Computed values

According to r2SCAN meta-GGA, AcN₂ (space group P3₁21) (NSP calculation) has a calculated density of 8.79 g/cm^3, an atomisation energy per atom of 5.30 eV/atom and a density of states at the Fermi level of 0.489 per eV per atom.
In experiments on Sn2S3 (Pnma), the density is 4.87 g/cm³ (ottemannite, synthetic). According to r²SCAN+rVV10, ottemannite Sn₂S₃ has a calculated density of 4.66 g/cm^3, an energy relative to the most stable decomposition products of -2 meV/atom and an atomisation energy per atom of 3.73 eV/atom.
According to r2SCAN meta-GGA, Cu₆CsO₈ (space group Cmmm) has a calculated density of 4.83 g/cm^3, an energy relative to the most stable decomposition products of 15 meV/atom, an atomisation energy per atom of 3.93 eV/atom and a density of states at the Fermi level of 0.29 per eV per atom.
As measured, In2O3 (Ia-3) has a cohesive energy of 4.46 eV per atom (heats of formation). As measured, In2O3 (cubic, Ia-3) has a density of 7.18 g/cm³ (298 K). According to r²SCAN+rVV10, In₂O₃ (space group P3̄) has a calculated density of 6.61 g/cm^3, an energy relative to the most stable decomposition products of 179 meV/atom and an atomisation energy per atom of 4.50 eV/atom.
When IrS2 (Pnma) is measured, the density is 8.43 g/cm³ (298 K) and the cohesive energy is 4.77 eV per atom. At the r2SCAN meta-GGA level, IrS₂ (space group P1̄) shows a calculated density of 7.52 g/cm^3, an energy relative to the most stable decomposition products of 101 meV/atom, an atomisation energy per atom of 4.76 eV/atom and a density of states at the Fermi level of 0.12 per eV per atom.
At the r2SCAN meta-GGA level, GaMn₅B₂ (space group I4/mcm) shows a calculated density of 7.02 g/cm^3, an energy relative to the most stable decomposition products of 93 meV/atom, an atomisation energy per atom of 4.15 eV/atom and a density of states at the Fermi level of 0.36 per eV per atom.
According to r2SCAN meta-GGA, InPd₂₄Cu₇S₁₄ (space group Cm) has a calculated density of 8.32 g/cm^3, an energy relative to the most stable decomposition products of 38 meV/atom, an atomisation energy per atom of 4.01 eV/atom and a density of states at the Fermi level of 0.37 per eV per atom.
At the r²SCAN0 level, CrCa₇Sr₈O₁₆ (space group P1̄) shows a calculated density of 4.38 g/cm^3 and an energy relative to the most stable decomposition products of 92 meV/atom.
According to r2SCAN meta-GGA, Rb₄Ba₄TiNb₂WO₁₇ (space group P1) has a calculated density of 4.89 g/cm^3, an energy relative to the most stable decomposition products of 36 meV/atom and an atomisation energy per atom of 5.66 eV/atom.
When ZnV2O6 (C2) is measured, the density is 4.38 g/cm³ (single crystal, X-ray density). At the r2SCAN meta-GGA level, brannerite-type ZnV2O6 (space group C2/m) shows a calculated density of 4.36 g/cm^3, an energy relative to the most stable decomposition products of 4 meV/atom and an atomisation energy per atom of 5.43 eV/atom.
According to r²SCAN+rVV10, AgYCa₂Te₄ (space group I4/mmm) has a calculated density of 5.37 g/cm^3, an energy relative to the most stable decomposition products of 48 meV/atom and an atomisation energy per atom of 4.20 eV/atom.
According to r2SCAN meta-GGA, AuNiCa₂ (space group Amm2) has a calculated density of 5.93 g/cm^3, an energy relative to the most stable decomposition products of 74 meV/atom, an atomisation energy per atom of 3.50 eV/atom and a density of states at the Fermi level of 0.39 per eV per atom.
According to r²SCAN+rVV10, ReCu₂Cl₆ (space group P2₁/c) has a calculated density of 4.55 g/cm^3 and an atomisation energy per atom of 3.47 eV/atom.
At the r2SCAN meta-GGA level, Zn₂Hg₂BeNi₄ (space group I4/mmm) shows a calculated density of 10.98 g/cm^3, an energy relative to the most stable decomposition products of 130 meV/atom, an atomisation energy per atom of 2.99 eV/atom and a density of states at the Fermi level of 0.48 per eV per atom.
According to r2SCAN meta-GGA, GeSi (space group P2₁) has a calculated density of 3.91 g/cm^3, an energy relative to the most stable decomposition products of 8 meV/atom and an atomisation energy per atom of 4.27 eV/atom.
At the r²SCAN+rVV10 level, SnSrSe₂ (space group R3̄m) shows a calculated density of 5.19 g/cm^3, an energy relative to the most stable decomposition products of 73 meV/atom and an atomisation energy per atom of 4.05 eV/atom.
According to r2SCAN meta-GGA, Li2As7Te12 (space group Cm) has a calculated density of 5.75 g/cm^3 and a density of states at the Fermi level of 0.308 per eV per atom.
According to r²SCAN+rVV10, ReWON₃H₂ (space group Pm) has a calculated density of 9.71 g/cm^3, an energy relative to the most stable decomposition products of -1 meV/atom and an atomisation energy per atom of 5.50 eV/atom.
At the r2SCAN meta-GGA level, Ti6Sn2C5 (space group P-3m1) shows a calculated density of 5.86 g/cm^3, an atomisation energy per atom of 6.42 eV/atom and a density of states at the Fermi level of 0.175 per eV per atom.
At the r²SCAN+rVV10 level, SrCa2Pb4S7 (space group C2/m) shows a calculated density of 5.66 g/cm^3, an energy relative to the most stable decomposition products of 21 meV/atom and an atomisation energy per atom of 4.30 eV/atom.
According to r²SCAN+rVV10, Ti₃Ge₇TcSiF₃₂ (space group Cm) has a calculated density of 3.71 g/cm^3, an energy relative to the most stable decomposition products of 67 meV/atom and an atomisation energy per atom of 4.67 eV/atom.
At the r²SCANh level, BiCu24As7S32 (space group P-42m) shows a calculated density of 4.65 g/cm^3 and an energy relative to the most stable decomposition products of 14 meV/atom.
At the r2SCAN meta-GGA level, Zr₃AlSi₂Se₃ (space group P2₁/m) shows a calculated density of 5.77 g/cm^3, an energy relative to the most stable decomposition products of 37 meV/atom, an atomisation energy per atom of 5.31 eV/atom and a density of states at the Fermi level of 0.20 per eV per atom.
According to r²SCAN+rVV10, Ba₃Ge₄Te (space group Pnma) has a calculated density of 5.02 g/cm^3, an energy relative to the most stable decomposition products of 33 meV/atom and an atomisation energy per atom of 4.16 eV/atom.
At the r²SCAN+rVV10 level, Bi₁₅TlO₈F₃₂ (space group P1) shows a calculated density of 8.81 g/cm^3, an energy relative to the most stable decomposition products of 16 meV/atom and an atomisation energy per atom of 3.99 eV/atom.
At the r2SCAN meta-GGA level, Sn₁₂Fe₁₂Mg (space group P6/mmm) shows a calculated density of 7.89 g/cm^3, an atomisation energy per atom of 3.79 eV/atom and a density of states at the Fermi level of 0.373 per eV per atom.
According to r²SCAN+rVV10, Cs₃SbO₄ (space group Pnma) has a calculated density of 4.89 g/cm^3, an energy relative to the most stable decomposition products of -164 meV/atom and an atomisation energy per atom of 3.84 eV/atom.
According to r2SCAN meta-GGA, Sc₃Sb₂N₂ (space group P3̄m1) has a calculated density of 5.18 g/cm^3, an energy relative to the most stable decomposition products of 142 meV/atom, an atomisation energy per atom of 5.25 eV/atom and a density of states at the Fermi level of 0.21 per eV per atom.
At the r2SCAN meta-GGA level, Zn₃Ru (space group I4/mmm) shows a calculated density of 9.14 g/cm^3, an energy relative to the most stable decomposition products of -31 meV/atom, an atomisation energy per atom of 2.85 eV/atom and a density of states at the Fermi level of 0.20 per eV per atom.
According to r²SCAN+rVV10, GaFeCa₂O₆ (space group P2₁/c) has a calculated density of 4.82 g/cm^3, an energy relative to the most stable decomposition products of -5 meV/atom and an atomisation energy per atom of 5.34 eV/atom.
Experimentally, SrO (Fm-3m) has a cohesive energy of 5.2 eV per atom (atomization enthalpy at 298 K, from measured heats, thermochemical cycle). Experimentally, SrO (cubic, Fm-3m) has a density of 5.1 g/cm³ (298 K). According to r2SCAN meta-GGA, SrO (space group R-3m) has a calculated density of 5.03 g/cm^3, an energy relative to the most stable decomposition products of 39 meV/atom and an atomisation energy per atom of 5.25 eV/atom.
According to r2SCAN meta-GGA, Ir₄Pt₃PdNi₈O₃₂ (space group P2) has a calculated density of 8.65 g/cm^3, an energy relative to the most stable decomposition products of 60 meV/atom, an atomisation energy per atom of 4.50 eV/atom and a density of states at the Fermi level of 0.29 per eV per atom.